HfO<sub>2</sub>-Al<sub>2</sub>O<sub>3</sub> glass (molar ratio 68.4:31.6) was studied in r2SCAN with HSE06's shift (remark: a learned potential made the glass), where its calculated Tauc gap equals 5.873 eV and its refractive index at 633 nm equals 1.926.

SiO<sub>2</sub>-Y<sub>2</sub>O<sub>3</sub>-Al<sub>2</sub>O<sub>3</sub> glass (molar ratio 71:24.5:4.5) was studied in r2SCAN (remark: a learned potential made the glass), where its formation energy equals -3.270 eV/atom.

Se<sub>35</sub>Te<sub>33</sub>Ge<sub>32</sub> glass was studied in r2SCAN+rVV10 (remark: a learned potential made the glass; its conductivities tend to be high), where its Cahill-Pohl minimum thermal conductivity at 300 K equals 0.26 W/(m K), its Cahill-Pohl minimum thermal conductivity at high temperature equals 0.26 W/(m K), its longitudinal speed of sound equals 2.24 km/s and its transverse speed of sound equals 1.24 km/s.

Within a learned potential, Te<sub>29.1</sub>Ge<sub>28</sub>S<sub>27.9</sub>Si<sub>10</sub>Ga<sub>5</sub> glass is found to have a density of 4.033 g/cm³, a number density of 33.417 atoms/nm³ and a mean coordination of 2.931.

Within r2SCAN, non-crystalline B<sub>25</sub>Fe<sub>75</sub> (remark: a learned potential made the glass) is found to have a harmonic heat capacity (100 K) of 0.227 J/(g K), a harmonic heat capacity (150 K) of 0.331 J/(g K), a harmonic heat capacity (200 K) of 0.397 J/(g K), a harmonic heat capacity (250 K) of 0.440 J/(g K), a harmonic heat capacity (300 K) of 0.469 J/(g K) and a harmonic heat capacity (400 K) of 0.503 J/(g K).

Within r2SCAN+rVV10, amorphous B50Y32Al18 oxide (remark: a learned potential made the glass) is found to have a harmonic heat capacity (500 K) of 0.786 J/(g K) and a harmonic heat capacity (600 K) of 0.834 J/(g K).

Within r2SCAN+D3, amorphous As35Ge15Si7Te43 (remark: a learned potential made the glass) is found to have a formation energy of 0.077 eV/atom.

Within r2SCAN+rVV10, amorphous Zn74Mg15Ge11 oxide (remark: a learned potential made the glass) is found to have a Cahill-Pohl minimum thermal conductivity at 300 K of 0.98 W/(m K), a Cahill-Pohl minimum thermal conductivity at high temperature of 1.1 W/(m K), a longitudinal speed of sound of 5.36 km/s and a transverse speed of sound of 2.64 km/s.